DFT results

formula  space group  case  theory  result
Zr2WIn  P4/mmm  -  HSE06  lowest optical phonon at the zone centre (negative if imaginary) 117.1 cm⁻¹
In4NPAs2  R3m  -2% uniaxial strain along [1-100]  PBEsol  volume 23.9 Å³/atom